We ran HSE06 ΔSCF on r2SCAN geometries on an As–S defect pair (As_Si–S_C) in 4H-SiC (4H polytype, charge +1, on the Si site with 4 C at 1.89 to 1.90 Å and the C site with 4 Si at 1.88 to 1.90 Å, atom: S with 3 Si at 2.14 Å and 1 As at 2.67 Å, part of the defect) (remark: such values missed their lab check, which had only other elements) and found that its S 2p core-level shift with respect to S_C in the +2 charge state is -1.26 eV. When a Cl–Nb defect pair (Cl_S–Nb_W) in 2H-WS₂ (space group P6₃/mmc) (2H polytype, at the measured lattice, charge 0, atom: S with 2 W at 2.40 Å and 1 Nb at 2.44 Å, 2.4 Å from the defect) is calculated with HSE06 ΔSCF on r2SCAN geometries (remark: such values missed their lab check, which had only other elements), the S 2p binding energy shift with respect to the pristine bulk is -0.30 eV. We ran PBEsol ΔSCF on r2SCAN geometries on a S–vacancy defect pair (S_N–v_B) in cubic BN (space group F4̄3m) (charge -2, atom: S with 3 B at 1.79 Å, part of the defect) (remark: such values missed their lab check, which had only other elements) and found that its S 2p core-level shift with respect to S_N in the +1 charge state is -3.80 eV. We ran PBEsol ΔSCF on HSE06+D3(BJ) geometries on an S atom (bonded to 3 Mo at 2.35 to 2.36 Å; 3.1 Å from the defect's centre; 1.5 Å into the monolayer MoS2 from the other interface) at an S vacancy (charge 0; 1.6 Å into the monolayer MoS2 from the interface) in a stack of a-Al₂O₃ on monolayer MoS₂ (remark: atoms' shifts narrowly missed their lab check; one small model of the interface) and found that its ΔBE S 2p vs. the mean reference line in pristine monolayer MoS₂ is 0.02 eV, its initial-state part of the S 2p shift (relative to the mean line inside the monolayer MoS2 without the defect) is -0.08 eV and its final-state (screening) part of the S 2p shift (relative to the mean line inside the monolayer MoS2 without the defect) is 0.10 eV. We ran r2SCAN ΔSCF on Se on S's site next to interstitial H in 2H-MoS2 (space group P63/mmc) (2H polytype, at the measured lattice, charge +1, atom: S with 1 H at 1.37 Å and 3 Mo at 2.37 Å, 1.4 Å from the defect) (remark: such values missed their lab check, which had only other elements) and found that its S 2p binding energy shift with respect to the pristine bulk is 2.15 eV, its initial-state component of the sulfur 2p XPS chemical shift, referenced to the defect-free host is 1.87 eV and its final-state contribution to the S 2p core-level shift relative to the perfect crystal is 0.28 eV. We ran HSE06 ΔSCF on r2SCAN geometries on a S–Zn defect pair (S_N–Zn_Ga) in wurtzite GaN (space group P6₃mc) (charge 0, atom: S with 3 Ga at 2.23 to 2.24 Å and 1 Zn at 2.27 Å, part of the defect) (remark: such values missed their lab check, which had only other elements) and found that its S 2p core-level shift with respect to S_N in the +1 charge state is -0.72 eV. When a S–S defect pair (S_C–S_C) in cubic diamond (C) (charge -2, atom: S with 7 C at 1.67 to 2.11 Å and 1 S at 2.34 Å, part of the defect) is calculated with r2SCAN ΔSCF (remark: such values missed their lab check, which had only other elements; one k-point can split like atoms by about 0.3 eV), the S 2p core-level shift with respect to S_C in the +2 charge state is -7.79 eV, the initial-state S 2p binding-energy shift with respect to the S_C defect with charge +2 is -7.31 eV and the final-state contribution to the S 2p core-level shift relative to S on the C site in charge state +2 is -0.48 eV. When an Al–vacancy defect pair (Al_Zn–v_Zn) in sphalerite (ZnS) (charge -1, atom: S with 3 Zn at 2.26 Å, 2.2 Å from the defect) is calculated with r2SCAN ΔSCF (remark: such values missed their lab check, which had only other elements), the S 2p binding energy shift with respect to the pristine bulk is -1.31 eV, the initial-state component of the sulfur 2p XPS chemical shift, referenced to the defect-free host is -1.36 eV and the final-state contribution to the S 2p core-level shift relative to the perfect crystal is 0.05 eV. We ran r2SCAN ΔSCF on a Ca–S defect pair (Ca_Hf–S_O) in m-HfO₂ (charge 0, on the O site with 3 Hf at 2.04 to 2.14 Å, atom: S with 1 O at 1.70 Å, 3 Hf at 2.51 to 2.69 Å and 1 Ca at 2.67 Å, part of the defect) (remark: such values missed their lab check, which had only other elements) and found that its S 2p core-level shift with respect to S_O in the 0 charge state is 2.55 eV, its initial-state S 2p binding-energy shift with respect to the S_O defect with charge 0 is 2.48 eV and its final-state contribution to the S 2p core-level shift relative to S on the O site in charge state 0 is 0.07 eV.